nitrided SiO2/Si(110), model's 2 Si atoms bonded to three Si and one H in the Si in a stack by PBEsol on HSE06 geometries (remark: atoms' shifts narrowly missed their lab check; one small model of the interface; the frozen core made Si's shifts 12% too large in test molecules) => mean Si 2p chemical shift (initial state) from the average binding energy in the bulk-like Si region -0.35 eV, lower end of the range of initial-state Si 2p binding energy shifts from the average line inside the Si -0.41 eV, max. initial-state Si 2p BE shift (vs. mean BE in the Si interior) -0.29 eV
bond scission of adsorbed CCHCHCHC that gives CHCHC* and CHC* on the Si-terminated (10-12) surface of TaSi2 by rev-vdW-DF2 (remark: not checked against measurements; the surface itself rearranges) => energy of reaction with all species adsorbed separately -0.65 eV
Ge_2O≡Ge dangling bond near the Ge(001)/Al2O3 interface, 0.9 Å into the Ge from interface 1, the upper (001) face of Ge against Al2O3, total charge +1, reaction: Ge-H + H in a bond of the channel → bare Ge + H2 by HISS (remark: one path at one site in one model; the bonds that change differ from those named; not checked against measurements) => IS energy vs. isolated DB⁰ + H2(g) + h⁺ at the Ge VBM 0.43 eV, transition-state energy ETS referenced to an isolated neutral DB, H2(g) and a hole at the germanium valence band edge 1.50 eV
atomic H adsorbed on Ru(0001) precovered with 2.5 chd per nm², 1.59 nm² cell, chd: 1,3-cyclohexadiene by optB88-vdW//rev-vdW-DF2 (remark: the same calculation in rev-vdW-DF2 missed its lab check on clean surfaces) => reaction energy of formation from gaseous H2 -0.45 eV